DFT results

Cd2Hg2ZnS5 [I-4m2, no. 119], ε_biax = -1% in the (001) plane
functional: r²SCAN
minimum optical phonon frequency ω_min at the Γ point (imaginary modes negative): 23.14 cm^-1

CsCuTe [P63/mmc]
functional: PET-OMat-S+D3(BJ) (machine-learned potential)
minimum optical phonon frequency ω_min at the Γ point (imaginary modes negative): 40.03 cm^-1
Tr(κL)/3 at 300 K: 1.947 W m-1 K-1
basal-plane (⊥ c) lattice thermal conductivity at T = 300 K: 2.250 W m-1 K-1
c-axis phonon thermal conductivity κph at T = 300 K: 1.341 W m-1 K-1
lattice thermal conductivity (κxx + κyy + κzz)/3 at 300 K with one isotope per element: 1.955 W m-1 K-1

MgHg4STe4 [Imm2, no. 44], -2% uniaxial strain parallel to [001]
functional: N12
minimum optical phonon frequency ω_min at the Γ point (imaginary modes negative): 13.31 cm^-1

BaCu2GaS4 [I-42m, no. 121]
functional: PET-OMAD-S (machine-learned potential)
minimum optical phonon frequency ω_min at the Γ point (imaginary modes negative): 58.03 cm^-1

Ca3LaFe4C4 [I4mm, no. 107], -1.5% biaxial strain in (100), no Poisson relaxation
functional: SevenNet-0 (machine-learned potential)
minimum optical phonon frequency ω_min at the Γ point (imaginary modes negative): 66.88 cm^-1

HfPt3B [Pm-3m], on the lattice of HfRh3B
functional: AM05
minimum optical phonon frequency ω_min at the Γ point (imaginary modes negative): -124.8 cm^-1

CaLi2Zn2 [I4/mmm]
functional: PET-OMat-S (machine-learned potential)
minimum optical phonon frequency ω_min at the Γ point (imaginary modes negative): -69.68 cm^-1

CoAuAg2 [R3m, no. 160]
functional: MACE-MPA-0 (machine-learned potential)
minimum optical phonon frequency ω_min at the Γ point (imaginary modes negative): 46.00 cm^-1